DFT results

Task: estimate the GGA-PBEsol result for NaAgS in P4/nmm.
Answer: elastic constant C33 79.98 GPa, elastic constant C44 20.67 GPa, Poisson's ratio (Hill average) 0.298, longitudinal speed of sound in a polycrystal 4.078 km/s, transverse speed of sound in a polycrystal 2.187 km/s and elastic Debye temperature 271.6 K

Task: estimate the GGA-PBEsol result for Sr$_{4}$Au$_{2}$N in I4/mmm.
Answer: elastic constant C33 69.60 GPa, elastic constant C44 12.81 GPa, Poisson's ratio (Hill average) 0.307, longitudinal speed of sound in a polycrystal 3.186 km/s, transverse speed of sound in a polycrystal 1.682 km/s and elastic Debye temperature 183.2 K

Q: What does rVV10 give for WReS$_{3}$Te in P3m1?
A: The elastic constant C33 is 56.40 GPa, the elastic constant C44 is 11.06 GPa and the Poisson's ratio (Hill average) is 0.257.

Task: estimate the GGA-PBEsol result for Ti$_{2}$MoCu$_{6}$ in P6/mmm.
Answer: elastic constant C33 331.5 GPa, elastic constant C44 54.98 GPa, Poisson's ratio (Hill average) 0.295, longitudinal speed of sound in a polycrystal 5.846 km/s, transverse speed of sound in a polycrystal 3.150 km/s and elastic Debye temperature 449.3 K

Q: What does WC give for Cs2AgRhH6 in P-3m1?
A: The elastic constant C33 is 126.6 GPa, the elastic constant C44 is 2.32 GPa and the Poisson's ratio (Hill average) is 0.318.

Task: estimate the GGA-PBEsol result for BaNi$_{3}$Ga$_{2}$ in P6/mmm.
Answer: elastic constant C33 190.6 GPa, elastic constant C44 51.13 GPa, Drude plasma energy (mean over directions) 4.306 eV, Drude plasma energy (in the basal plane) 2.618 eV, Drude plasma energy (along c) 6.473 eV and resistivity times mean free path, ρλ (mean over directions) 16.07 10⁻¹⁶ Ω m²

Q: What does GGA-PBEsol give for Ti$_{5}$Ru in P4/mmm?
A: The elastic constant C33 is 166.7 GPa, the elastic constant C44 is 73.77 GPa, the Poisson's ratio (Hill average) is 0.308, the longitudinal speed of sound in a polycrystal is 6.070 km/s, the transverse speed of sound in a polycrystal is 3.196 km/s and the elastic Debye temperature is 424.0 K.

Task: estimate the HSE result for TaRhFe in P6$_{3}$/mmc.
Answer: elastic constant C33 554.8 GPa, elastic constant C44 86.08 GPa, Poisson's ratio (Hill average) 0.294, longitudinal speed of sound in a polycrystal 5.713 km/s, transverse speed of sound in a polycrystal 3.084 km/s and elastic Debye temperature 429.6 K

Task: estimate the HSE result for NbW$_{2}$C$_{2}$ in R$\bar{3}$m.
Answer: elastic constant C33 576.3 GPa, elastic constant C44 126.9 GPa, Poisson's ratio (Hill average) 0.293, longitudinal speed of sound in a polycrystal 6.409 km/s, transverse speed of sound in a polycrystal 3.467 km/s and elastic Debye temperature 506.1 K

Q: What does GGA-PBEsol give for Cu2SnSiP4 in I-4?
A: The elastic constant C33 is 122.8 GPa, the elastic constant C44 is 31.85 GPa and the Poisson's ratio (Hill average) is 0.390.

Task: estimate the GGA-PBEsol result for CuGaSn$_{2}$O$_{6}$ in R3.
Answer: elastic constant C33 202.6 GPa, elastic constant C44 42.92 GPa, Poisson's ratio (Hill average) 0.334, longitudinal speed of sound in a polycrystal 5.865 km/s, transverse speed of sound in a polycrystal 2.926 km/s and elastic Debye temperature 435.0 K

Q: What does GGA-PBEsol give for Ti$_{5}$WAu$_{2}$ in P$\bar{4}$m2?
A: The elastic constant C33 is 342.3 GPa, the elastic constant C44 is 74.38 GPa, the Poisson's ratio (Hill average) is 0.284, the longitudinal speed of sound in a polycrystal is 5.242 km/s, the transverse speed of sound in a polycrystal is 2.877 km/s and the elastic Debye temperature is 379.9 K.

Task: estimate the HSE result for HfZrRu2Sb2 in P-4m2.
Answer: elastic constant C33 244.2 GPa, elastic constant C44 40.02 GPa, Poisson's ratio (Hill average) 0.372, longitudinal speed of sound in a polycrystal 4.721 km/s, transverse speed of sound in a polycrystal 2.128 km/s and elastic Debye temperature 260.8 K

Task: estimate the GGA-PBEsol result for RuNiAgAl2 in I4mm.
Answer: elastic constant C33 218.0 GPa, elastic constant C44 96.87 GPa, Drude plasma energy (mean over directions) 5.029 eV, Drude plasma energy (in the basal plane) 5.199 eV, Drude plasma energy (along c) 4.669 eV and resistivity times mean free path, ρλ (mean over directions) 11.65 10⁻¹⁶ Ω m²

Task: estimate the HSE result for NbRhAl$_{2}$ in P4/mmm.
Answer: elastic constant C33 245.6 GPa, elastic constant C44 131.8 GPa, Poisson's ratio (Hill average) 0.274, longitudinal speed of sound in a polycrystal 6.638 km/s, transverse speed of sound in a polycrystal 3.705 km/s and elastic Debye temperature 500.6 K

Task: estimate the GGA-PBEsol result for Co$_{2}$AlSi$_{2}$ in P$\bar{3}$m1.
Answer: elastic constant C33 433.4 GPa, elastic constant C44 86.06 GPa, Poisson's ratio (Hill average) 0.266, longitudinal speed of sound in a polycrystal 7.783 km/s, transverse speed of sound in a polycrystal 4.394 km/s and elastic Debye temperature 634.8 K

Q: What does GGA-PBEsol give for Ba$_{2}$Rh in P6$_{3}$mc?
A: The elastic constant C33 is 12.83 GPa, the elastic constant C44 is 3.94 GPa, the Drude plasma energy (mean over directions) is 2.771 eV, the Drude plasma energy (in the basal plane) is 2.611 eV, the Drude plasma energy (along c) is 3.064 eV and the resistivity times mean free path, ρλ (mean over directions) is 27.01 10⁻¹⁶ Ω m².

Q: What does GGA-PBEsol give for W$_{3}$B$_{2}$ in P4/mbm?
A: The elastic constant C33 is 553.0 GPa, the elastic constant C44 is 230.9 GPa, the Poisson's ratio (Hill average) is 0.269, the longitudinal speed of sound in a polycrystal is 6.012 km/s, the transverse speed of sound in a polycrystal is 3.378 km/s and the elastic Debye temperature is 497.7 K.

Task: estimate the HSE result for BaSc2O2 in I4/mmm.
Answer: elastic constant C33 59.18 GPa, elastic constant C44 11.94 GPa, Poisson's ratio (Hill average) 0.247, longitudinal speed of sound in a polycrystal 4.627 km/s, transverse speed of sound in a polycrystal 2.681 km/s and elastic Debye temperature 305.1 K

Q: What does HSEsol give for NbMoVCrC$_{2}$ in P4mm?
A: The elastic constant C33 is 557.4 GPa, the elastic constant C44 is 160.2 GPa, the Poisson's ratio (Hill average) is 0.243, the longitudinal speed of sound in a polycrystal is 8.370 km/s, the transverse speed of sound in a polycrystal is 4.874 km/s and the elastic Debye temperature is 722.2 K.

Q: What does GGA-PBEsol give for Ti$_{3}$N in R$\bar{3}$c?
A: The elastic constant C33 is 290.5 GPa, the elastic constant C44 is 88.82 GPa, the Poisson's ratio (Hill average) is 0.281, the longitudinal speed of sound in a polycrystal is 7.597 km/s, the transverse speed of sound in a polycrystal is 4.190 km/s and the elastic Debye temperature is 584.9 K.

Task: estimate the GGA-PBEsol result for Zr$_{2}$CuAs$_{4}$ in P$\bar{4}$m2.
Answer: elastic constant C33 139.7 GPa, elastic constant C44 69.60 GPa, Poisson's ratio (Hill average) 0.297, longitudinal speed of sound in a polycrystal 5.218 km/s, transverse speed of sound in a polycrystal 2.806 km/s and elastic Debye temperature 356.1 K

Q: What does GGA-PBEsol give for sodium hydroselenide in R$\bar{3}$m?
A: The elastic constant C33 is 35.25 GPa, the elastic constant C44 is 12.29 GPa, the Poisson's ratio (Hill average) is 0.320, the longitudinal speed of sound in a polycrystal is 3.246 km/s, the transverse speed of sound in a polycrystal is 1.669 km/s and the elastic Debye temperature is 210.0 K.

Q: What does GGA-PBEsol give for Sr$_{2}$RuGa in R3m?
A: The elastic constant C33 is 23.81 GPa, the elastic constant C44 is 4.08 GPa, the Drude plasma energy (mean over directions) is 3.511 eV, the Drude plasma energy (in the basal plane) is 3.630 eV, the Drude plasma energy (along c) is 3.262 eV and the resistivity times mean free path, ρλ (mean over directions) is 16.06 10⁻¹⁶ Ω m².